Computed values

With r2SCAN, we obtain for V3GeN in Cmcm (remark: has imaginary modes) a most imaginary phonon frequency of -88 cm-1 and a highest phonon frequency of 669 cm-1. Calculations on Cr4AlS8 in F-43m (calculated at 300 K) with r2SCAN yield a cubic forces at classical thermal displacements percent of harmonic of 18, a four phonon percent of heat carrying phonons scattering of 9 and a tunnelling percent of conductivity of 3. With r²SCAN+rVV10, we obtain for SnBeSb2 in I-42d a rms displacement along one axis at 298 K (Be) of 0.109 Å, a rms displacement along one axis at 298 K (Sn) of 0.101 Å and a rms displacement along one axis at 298 K (Sb) of 0.098 Å. With HSE06+SOC, we obtain for Pd2Ni2Ti2ZrAs4 in Pm a undoped Seebeck coefficient with scattering by density of states (300 K) of 2 μV/K, a undoped Seebeck coefficient with scattering by density of states (600 K) of 4 μV/K and a undoped Seebeck coefficient with scattering by density of states (900 K) of 13 μV/K.